Formula & Case & Functional & Remark & Shortest bond from adsorbate O to surface Zr [Å] & Shortest bond from adsorbate Hf to surface O [Å] & Shortest hydrogen bond (O-H···O, from the surface's H to the acceptor) [Å] & Largest change in Hf-O bond length on adsorption [Å] & Largest change in C-O bond length on adsorption [Å] \\
\hline
Hf(OEt)4 adsorbed on hydroxylated monoclinic ZrO2(-111), with 4.5 bridging OH per nm² & coverage 0.56 per nm², intact & r²SCAN+rVV10 & a bond of the surface opens & 2.17 & 2.14 & 1.87 & 0.260 & 0.030 \\